Simulation summary

MnFe2Co2Ni7 intermetallic (space group P-4m2, No. 115) was studied in DFT (PBEsol), where its net magnetic moment μ equals 1.3 μB per atom.